DFT results

We ran v2-sregTM on AlCo₄Hf₃ (space group R3̄m, rhombohedral) and found that its mean density of states in a window of roughly ±0.2 eV centred on EF is 0.295 states/eV per atom, its DOS spin polarization near EF is 91.93 % and its largest on-site spin moment is 1.098 μ_B.
We ran PBEsol on HfKRbCl₆ (space group I4̄, tetragonal) and found that its volume is 28.4 Å³ per atom.
We ran vdW-DF on Al₃YO₆ (space group R3̄, rhombohedral) and found that its me* is 0.47 m₀.
We ran r²SCAN on V3NiCo4Si4 (space group Pm) (remark: doubtful) and found that its E_form is -0.48 eV/atom.
We ran LDA on Nb2WVO8 (space group Cmmm) (remark: not the ground state) and found that its calculated VBM–CBM gap is 0.00 eV.
When Bi₂SeO₆ (space group Cmce, orthorhombic) (on the lattice of Bi2TeO6) is calculated with HSE06, the reflectance R at λ = 589 nm is 20.87 %, the refractive index at a wavelength of 589 nm is 2.682, the imaginary refractive index (589 nm) is 0.007, the refractive index at a wavelength of 193 nm is 2.842 and the imaginary refractive index (193 nm) is 1.020.
We ran PBEsol on Ba2CoZnO2S2 (space group P3m1) (+2.4% biaxial strain in the (0001) plane) (remark: doubtful) and found that its me* is 6.91 m₀.
We ran PET-OMat-S (machine-learned potential) on Ni₂SrO₃ (space group Cmmm, orthorhombic) (remark: without LO-TO splitting) and found that its highest phonon wavenumber at q = 0 (without LO–TO splitting) is 597 cm⁻¹.
We ran PBEsol on Cs2NiTeO6 (space group P-3m1) (at 12 GPa) and found that its volume is 14.5 Å³ per atom.
When Cd₅Zn₂Hf₄ (space group P2/m, monoclinic) is calculated with HSE06, the mean density of states in a window of roughly ±0.4 eV centred on EF is 0.604 states/eV per atom.
When ordered Mg₀.₅Cd₀.₅Y₃Sn₂ (space group P4/mmm, tetragonal) is calculated with r²SCAN (remark: doubtful: the cell is unstable against strain in DFT), the elastic tensor component C11 is 30.87 GPa, the elastic tensor component C12 is 91.19 GPa, the elastic tensor component C13 is 54.58 GPa, the elastic tensor component C33 is 75.92 GPa and the elastic tensor component C44 is -15.84 GPa.
We ran HSE06+D3 on 2H-SnS2 (space group P-3m1) (+3.6% shear strain between [1-100] and [11-20]) and found that its calculated VBM–CBM gap is 2.23 eV. In experiments on unstrained SnS2 (CdI2 type, P-3m1), the band gap is 2.22 eV (single crystal, 300 K, indirect, allowed transitions, optical absorption).